Q: What does SOGGA give for a sheet of AuF2 (Cmce) (1 layer)?
A: The density of states within about 0.2 eV of the Fermi energy is 0.650 states/eV per atom.

Q: What does HSE06 give for Au substituting for Si in orthorhombic ZnSiN2 (Pna21) (1 in 8)?
A: The a-axis length is 5.328 Å, the unit cell dimension b is 6.309 Å, the lattice constant c is 5.086 Å, the average of the 4 shortest interatomic distances from the doping site is 2.083 Å and the lattice volume change on a per-atom basis is 3.768 %.

Q: What does HISS give for GaAl3P2As2(11-20) (P3m1) (3.9 Å thin film)?
A: The valence band maximum below the vacuum level is 6.52 eV.

Q: What does HSE06 give for AcZnAsO(101) (P4/nmm) (3.8 Å thin film)?
A: The conduction band minimum below the vacuum level is 1.92 eV.

Q: What does r2SCAN give for LaNiAs2(100) (P4/nmm) (4.0 Å thin film)?
A: The mean distance to the closest neighbouring atom is 2.470 Å, the distance between the top and bottom atomic planes of the slab is 3.236 Å and the minimum nearest-neighbour distance is 2.290 Å.

Q: What does OFR2 give for a neutral Pt vacancy in Sc2Pt2In (P4/mbm) (30-atom cell, from the pure elements) (remark: doubtful: it includes the strain energy of another functional's geometry)?
A: The E_f is 2.09 eV.

Task: estimate the PBEsol result for In_Zn in MnZnTi2O6 (R3) (1 out of 4).
Answer: substitution energy E_sub 1.15 eV

Task: estimate the SG4 result for Li5CaZn5Sn (Cm).
Answer: enthalpy of formation -0.14 eV atom⁻¹

Q: What does r2SCAN give for TiNbMnRu (F-43m)?
A: The density of states within about 0.2 eV of the Fermi energy is 0.295 states/eV per atom and the average Fermi velocity is 4.574 10⁵ m/s.

Task: estimate the WC result for RbNiBr3 (P63/mmc) (remark: not the ground state).
Answer: theoretical VBM–CBM gap 0.78 eV

Task: estimate the PBEsol result for Ni substituting for Co in CoPdP (P4/nmm) (1 in 8).
Answer: density of states within about 0.4 eV of the Fermi energy 0.343 states/eV per atom

Task: estimate the PBEsol result for In2Ga5P4As3 (Cm).
Answer: theoretical largest energy gap near the Fermi level 0.620 eV and theoretical occupied-unoccupied gap 0.620 eV

Q: What does LDA give for Ag5InSn (C2/c)?
A: The density of states within about 0.4 eV of the Fermi energy is 0.262 states/eV per atom.

Task: estimate the HSEsol result for Mg2CdHgSe4(11-20) (P3m1) (4.3 Å thin film).
Answer: theoretical VBM–CBM gap 3.09 eV

Task: estimate the vdW-DF3-opt2 result for Al substituting for Mg in Mg2NiCu3 (R-3m) (1 in 8) (remark: doubtful: it includes the strain energy of another functional's geometry).
Answer: substitution energy E_sub 0.00 eV

Q: What does r2SCAN+SOC give for V_Ga^{0} (2-fold site) in BaCo2Ga9 (P6/mmm) (relative to the pure elements, supercell of 24 atoms)?
A: The E_f is 1.85 eV.

Q: What does PBEsol give for ZrCuGe(001) (P4/nmm) (20.0 Å thin film)?
A: The work function φ is 3.19 eV.

Task: estimate the HSE06 result for V_Mo^{0} in Ta2W3MoN6 (P3m1) (relative to the pure elements, supercell of 48 atoms) (remark: doubtful: it includes the strain energy of another functional's geometry).
Answer: E_f -0.09 eV

Q: What does MGGAC give for Zn substituting for Sn in 4H-SnS2 (P63mc) (1 in 8)?
A: The net μ_spin per cell is 2.008 Bohr magnetons and the largest atomic spin magnetic moment is 0.202 Bohr magnetons.

Task: estimate the SevenNet-l3i5 (machine-learned potential) result for Eu4NiPtCu2Al8 (Cm).
Answer: B0 59 GPa

Task: estimate the PET-OMat-S (machine-learned potential) result for Mg3Zn2 (Immm).
Answer: lowest ω_opt(Γ) (< 0 if imaginary) 73.17 1/cm

Q: What does vdW-DF-cx give for Sc6ReO12(10-11) (R-3) (11.7 Å thin film) (remark: doubtful: the gap is so narrow that the bands may be crossed or inverted)?
A: The theoretical VBM–CBM gap is 0.14 eV.

Q: What does PBEsol+D3(BJ) give for In_Ge in Zn2Ge2PAs3 (C2) (1 out of 8)?
A: The theoretical largest energy gap near the Fermi level is 0.324 eV and the theoretical occupied-unoccupied gap is 0.000 eV.

Task: estimate the BEEF-vdW result for Au8Ga3Sn2(100) (C2/m) (13.4 Å thin film).
Answer: work function φ 4.67 eV